formula; symmetry; system; functional; remark; substitution energy [eV]
SiO2; I-42d; Mg substituting for Si, 1 in 16; PBEsol+D3(BJ); doubtful: it includes the strain energy of another functional's geometry; 7.11